{"formula": "(111)-oriented SrTiO3/CaTiO3 perovskite superlattice", "case": "3/1 cation monolayers per period, unstressed, P1 phase, a ≤ b ≤ c in pseudocubic notation", "xc": "LDA", "remark": "not checked against measurements; functionals disagree on how polar it is; the cell is polar, so this may be a frozen ferroelectric's response; its symmetry isn't settled; omits the quantum motion that keeps real SrTiO3 non-polar", "ionic polarization calculated from formal charges [μC cm⁻²]": 9.4}
{"formula": "the gas-phase dissociative ionization e⁻ + Mo(O)H → MoO⁺ + H + 2 e⁻", "xc": "B2GP-PLYP-D3(BJ)//ωB97X-D3(BJ)", "remark": "not checked against measurements; a ground state's spin is unsure", "0 K thermochemical limit for the reaction [eV]": 10.32}
{"formula": "wurtzite GaN with Ca on 16.7% of the cation sites and Hf on 16.7% of the cation sites", "case": "(0001) film at 0% biaxial strain, one quasi-random Ga32Ca8Hf8N48 cell", "xc": "r²SCAN", "remark": "not checked against measurements", "a lattice parameter [angstrom]": 3.355, "cell parameter c [angstrom]": 5.302}
{"formula": "amorphous mixed oxide of indium, gallium and zinc in the atomic proportions 1:1:4", "case": "nearest metal to an H on metal at an O vacancy holding one H (charge -1; with two electrons trapped on metals)", "xc": "r²SCAN ΔSCF", "remark": "not checked against measurements; a learned potential made the glass; without the cell's charged background, about 0.2 eV higher per unit of positive charge; most sites may ionize in a larger cell; some sites include a lasting rearrangement of the glass; most sites are probably less stable than at charge +1", "Ga 2p core-level shift (CLS) averaged over 4 Ga sites and referenced to the mean Ga binding energy in the defect-free film [eV]": 0.01, "min. ΔBE(Ga 2p) (4 Ga sites, vs. mean Ga BE of the defect-free film) [eV]": -0.24, "Ga 2p core-level shift (CLS) from the mean Ga 2p BE of the defect-free film, maximum across the 4 sites that are Ga [eV]": 0.25, "Zn 2p core-level shift (CLS) averaged over 8 Zn sites and referenced to the mean Zn binding energy in the defect-free film [eV]": 0.20, "min. ΔBE(Zn 2p) (8 Zn sites, vs. mean Zn BE of the defect-free film) [eV]": -0.12, "Zn 2p core-level shift (CLS) from the mean Zn 2p BE of the defect-free film, maximum across the 8 sites that are Zn [eV]": 0.61}
{"formula": "SiI2OCH3 adsorbed on Si-terminated ZrSi2(021) (axes c < a < b)", "xc": "optB88-vdW//rev-vdW-DF2", "remark": "the same calculation in rev-vdW-DF2 missed its lab check", "formation energy, gas references CH4, H2O, SiH4, HI and H2 [eV]": -2.92}
{"formula": "gaseous MoMeCl5", "case": "name: pentachloro(methyl)molybdenum", "xc": "ωB97M-V//ωB97X-D3(BJ)", "remark": "not checked against measurements; far from the other functionals", "EA_adiab [eV]": 4.50, "vertical detachment energy (VDE) of the anion [eV]": 4.64}
{"formula": "monoclinic HfO2", "sg": "P21/c", "case": "Ni on Hf's site, charge -1, spin 1/2, about C1 symmetry, nucleus: O with 1 Ni at 2.02 Å and 3 Hf at 2.16 to 2.26 Å, 2.02 Å from the atom with the most spin", "xc": "DD-PBE0 on HSE06 geometries", "remark": "the ground state is unsure", "isotropic part of the ¹⁷O hyperfine tensor [MHz]": -2.60, "anisotropic ¹⁷O hyperfine coupling constant b (A∥ = a + 2b) [MHz]": 4.95, "nuclear quadrupole coupling constant of ¹⁷O [MHz]": -3.87, "atomic spin population (Voronoi partitioning) [electrons]": -0.034}
{"formula": "a 3-atom Sb cluster on Si(111), with one H on each top Si atom", "case": "lowest flat-lying form", "xc": "r²SCAN+rVV10", "min. d(Sb–Sb), intracluster [angstrom]": 2.70, "shortest distance to a surface H atom [angstrom]": 2.97, "Σq_Bader over the cluster atoms [e]": 0.06, "μ_spin(cluster), Hirshfeld [Bohr magnetons]": 0.9, "adhesion energy from a single-point free-cluster reference at the supported geometry (positive if bound) [eV]": 0.38}
{"formula": "EtSH adsorbed on Ru(0001), with a full layer of H in fcc hollows", "case": "not dissociated, surface concentration 0.99E14 cm-2", "xc": "r²SCAN+rVV10", "remark": "not checked against measurements", "adsorption energy, negative when adsorption is favourable [eV]": -0.45}
{"formula": "the gas-phase dissociative ionization e⁻ + BH3(PH3) → BH2(PH3)⁺ + H + 2 e⁻", "xc": "PBE0-D3(BJ)//ωB97X-D3(BJ)", "remark": "not checked against measurements", "0 K thermochemical limit for the reaction [eV]": 10.59}
{"formula": "tungsten", "sg": "Im-3m", "case": "shear plane (112), shear direction [-1-11], remaining stresses zero", "xc": "r²SCAN", "remark": "this method missed its lab check", "theoretical strength in shear τth (first local maximum of the Cauchy stress) [GPa]": 19.0, "theoretical strength as a fraction of the shear modulus (τth/μ)": 0.110}
{"formula": "gaseous Te(vinyl)2", "case": "name: divinyltellurium", "xc": "ωB97M-V//ωB97X-D3(BJ)", "Te 5p character of the vertically ionized orbital [%]": 80, "C 2p character of the vertically ionized orbital [%]": 18, "hole-orbital RMS radius (vertical ionisation) [angstrom]": 1.9}
{"formula": "beta-Si3N4", "sg": "P63/m", "case": "interstitial Pt, net spin 1 μB at charge +1 and 0 μB at charge 0", "xc": "DD-r²SCAN", "remark": "such values missed their lab check", "vertical emission energy for recombination of a conduction band electron with the defect in charge state +1 [eV]": 3.02, "vertical electron photoionization energy of the defect in charge state 0 [eV]": 5.58, "vertical luminescence energy for valence-band hole capture, initial defect charge 0 [eV]": 1.37, "optical ionization energy (vertical) for hole detrapping from charge +1 [eV]": 3.93}
{"formula": "IrF* → Ir* + F* on the Si-terminated IrSi(011) surface (b < a < c setting)", "xc": "rev-vdW-DF2", "remark": "this method missed its lab check; the saddle has no imaginary mode on a rigid slab; an earlier saddle may be higher", "forward barrier Ea,fwd, referenced to the adsorbed reactant [eV]": 0.52}
{"formula": "the Σ49 (9-14)[11-2] symmetric tilt grain boundary in bcc Mo", "xc": "r²SCAN", "remark": "this method missed its lab check", "excess energy of the grain boundary per unit area [J m⁻²]": 2.338, "GB excess volume per unit area [angstrom]": 0.30}
{"formula": "a-SiO2 with 4.1 Si-CH3 groups/nm²", "case": "etch step (*O)3Si(CH3) + HF(g) + H2O(g) → (*O)2SiF(CH3) + *OH + H2O(g) (HF breaking the Si-O back bond, with H2O as the proton's relay), at the silicon atom originally bound to oxygen at 1.62, 1.64 and 1.67 Å and to carbon at 1.85 Å, with the 1.62 Å bond being cleaved, 1.45 nm² slab model", "xc": "HSE06-D3(BJ)//r²SCAN+rVV10 with a ωB97M-V cluster correction", "remark": "r2SCAN+rVV10 missed its lab check on barriers; may include the release of crowding strain; one patch of a glass that a learned potential made; one site of one small amorphous model", "activation energy from the adsorbed state [eV]": 1.01, "transition-state energy relative to the separated reactants [eV]": 0.01, "Ea,rev (from adsorbed products) [eV]": 0.61}
{"formula": "MgO", "sg": "Fm-3m", "case": "interstitial N, charge -1, no free-carrier scattering, 1e20 defects/cm³", "xc": "HSE06 (partly with r²SCAN force constants) + T-matrix and Boltzmann transport", "remark": "the same calculation in r2SCAN missed its lab check on dopants that give free carriers; the defect's scattering is probably a little low", "phonon thermal conductivity at 300 K with mean free paths limited to 20 nm by boundary scattering [W m-1 K-1]": 15.5, "phonon thermal conductivity at 300 K with mean free paths limited to 100 nm by boundary scattering [W m-1 K-1]": 23.6, "phonon thermal conductivity at 300 K with mean free paths limited to 1000 nm by boundary scattering [W m-1 K-1]": 31.6}
{"formula": "bare alpha-Al2O3(0001)", "case": "etch step *OH + *OH → *O + H2O(g) (H2O forming from OH and a neighbouring OH; once the site has reacted with 2 HF), 1.37 nm² surface cell", "xc": "transition-state theory on HSE06-D3(BJ)//r²SCAN+rVV10", "remark": "not checked against measurements; the initial surface may have a lower form; the products lie above the transition state", "log10(k [s⁻¹]) of the activated step at 25 °C": -11.8, "log10(k [s⁻¹]) of the activated step at 250 °C": -0.8, "log10(k [s⁻¹]) of the activated step at 600 °C": 5.0}
{"formula": "hexafluoroacetylacetone (enol) adsorbed on Si0.5Ge0.5(100)-(2×1), with one H on each dimer atom", "case": "not dissociated, surface concentration 0.82E14 cm-2", "xc": "r²SCAN+rVV10", "remark": "one random arrangement of the alloy; at best metastable, as a reacted form is lower in r2SCAN+rVV10", "Q_Bader(adsorbate), net [e]": -0.05, "vacuum level shift ΔE_vac due to adsorption [eV]": -0.05}
{"formula": "F added to a threefold-coordinated C atom (bonded to three Si) near the interface of SiO2 with the polar surfaces of 4H-SiC", "case": "0.9 Å deep in 4H-SiC, interface 2, C-face (000-1) 4H-SiC/SiO2", "xc": "HISS", "remark": "one site in one model; the site was built around H, so may be tight; a lower structure may be missing; not checked against measurements", "binding energy Eb referenced to an isolated F atom, positive for a bound state, with the defect charge unchanged at 0 [eV]": 3.56, "BE vs. free F atom (EF at 4H-SiC VB edge, positive = bound) [eV]": 3.56, "energy released on binding a free F atom with the Fermi level in the middle of the 4H-SiC band gap [eV]": 3.56, "binding energy relative to an isolated F atom with the Fermi level at the conduction band minimum of 4H-SiC (positive = bound) [eV]": 2.19}
{"formula": "gaseous MoI2⁺", "case": "cation of: molybdenum diiodide", "xc": "ωB97M-V//ωB97X-D3(BJ)", "ground-state multiplicity": 4}
{"formula": "dissociative electron ionisation of an isolated NbF3 molecule giving neutral NbF2, F⁺ and 2 outgoing electrons", "xc": "ωB97M-V//ωB97X-D3(BJ)", "remark": "not checked against measurements; a ground state's spin is unsure", "0 K thermochemical limit for the reaction [eV]": 23.15}
{"formula": "oxygen vacancy point defect sitting on the 180° wall between polar domains, wall plane (21-30), in ZnO with the wurtzite (B4) structure", "case": "IDB*, kink density 1 per 2.5 cells, wall displacement via kink migration, charge 0, wall coverage one defect per 89 Å²", "xc": "r²SCAN+rVV10", "remark": "not checked against measurements", "Ea for the wall step through the defect, easier direction [eV]": 0.318, "activation energy of the single wall step that crosses the defect, taken in the harder direction [eV]": 0.318, "overall DW propagation barrier across the defect site (easier direction) [eV]": 0.594, "Ea for domain-wall motion past the defect (overall, hard direction) [eV]": 0.594, "clean-wall barrier for an equal wall area [eV]": 0.491}
{"formula": "low-density amorphous structure of InGaZnO4 at 4.75 grams per cubic centimetre", "case": "In atom (bonded to 5 O; 3.74 Å from the defect) at interstitial H (charge -1; as H on metal; nearest metals Ga at 1.6 Å, Zn at 2.1 Å, Ga at 3.2 Å, Zn at 3.4 Å and In at 3.7 Å)", "xc": "r²SCAN", "remark": "not checked against measurements; a learned potential made the glass; usually not the lowest form at this charge; without the cell's charged background, about 0.2 eV higher per unit of positive charge; with the core hole its sign may differ", "In 1s binding energy shift without final-state effects, relative to the In average in the defect-free film [eV]": -0.38, "ΔEB(In 1s, initial state) with respect to the same site in the defect-free cell [eV]": 0.01}
{"formula": "B at the Σ3 symmetric tilt boundary with (112) boundary plane and [1-10] tilt axis in fcc Ir", "case": "0.72 nm² per solute atom", "xc": "RPBE", "remark": "only its sign in r2SCAN was checked against measurements", "ΔW_sep per solute atom (Rice-Wang), solute at the most stable site of either fracture surface, negative for embrittlement [eV]": -0.33}
{"formula": "decomposition of adsorbed Ti(NH)Br3 to adsorbed TiBr3 and adsorbed NH on N/Ti-terminated TiN(100)", "xc": "RPBE//rev-vdW-DF2", "forward barrier Ea,fwd, referenced to the adsorbed reactant [eV]": 2.52}
{"formula": "uncovered (0001) face of cobalt", "case": "Ga atom (in C4H10Ga; bonded to 2 C, and to 3 Co of the surface) of reacted GaEt3 (split into C4H10Ga (on Co) and C2H5 (on Co)), θ = 1.19 nm⁻²", "xc": "RPBE ΔSCF on r²SCAN+rVV10 geometries", "remark": "not checked against measurements; other products may be lower", "core-level Ga 2p3/2 binding-energy shift (relative to Ga bonded to 3 C in gaseous GaEt3, after adding the adsorbate-free surface's work function) [eV]": -1.82}
{"formula": "HfF4(100) + 1 HfF4 unit", "case": "ligand transfer F* + Hhfac → hfac* + HF, which hands hfac to the added Hf atom (originally bonded to 6 F), 1.52 nm² surface cell", "xc": "r²SCAN+rVV10", "remark": "this method missed its lab check on barriers; a lower path may exist", "activation energy from the adsorbed state [eV]": 0.86, "transition-state energy relative to the separated reactants [eV]": -0.46, "reverse activation barrier relative to the adsorbed products [eV]": 0.39}
{"formula": "gaseous Mo(CO)2(PH3)", "case": "name: dicarbonyl(phosphine)molybdenum", "xc": "ωB97X-D3(BJ)", "energy of zero-point vibrations [eV]": 1.232}
{"formula": "the gas-phase ion-pair formation e⁻ + Ta(CF3)F4 → Ta(CF3)F3⁺ (rearranged) + F⁻ + e⁻", "xc": "PBE0-D3(BJ)//ωB97X-D3(BJ)", "remark": "not checked against measurements", "0 K thermochemical limit for the reaction [eV]": 9.41}
{"formula": "zirconium nitride", "sg": "Fm-3m", "case": "interstitial C, host N forced off its site and replaced there by C, exposed to 1 bar CH4 + 1 bar H2, compound formation suppressed", "xc": "PBEsol on rescaled r²SCAN geometries", "remark": "not checked against measurements", "log₁₀ ceq (dissolved C atoms per host atom, T = 100 °C)": -64.2, "log₁₀ ceq (dissolved C atoms per host atom, T = 400 °C)": -33.0, "log₁₀ ceq (dissolved C atoms per host atom, T = 800 °C)": -18.3}
{"formula": "the first intermediate in the aqueous cleavage of the Si-O bond of SiF3-OSiH3 (a cluster model of SiO2) by HF2⁻", "case": "3 further explicit waters, etchant at 1 mol/L, associative path; at this point: adduct", "xc": "ωB97M-V/SMD//B3LYP-D4", "Wiberg bond index (WBI) for the Si-O bond to the departing group": 0.67, "IAO charge on the central Si atom [e]": 2.05, "leaving O atom charge (IAO) [e]": -1.01}